Computed values

Within r2SCAN meta-GGA, Nb4TaMo (#164) is found to have a crystal density of 10.23 g/cc, an avg. NN distance rNN of 2.803 angstrom, a lattice parameter a of 4.650 angstrom, a lattice constant c of 5.622 angstrom and a mean distance d_avg of the 8 nearest atoms from the Ta site of 2.836 angstrom.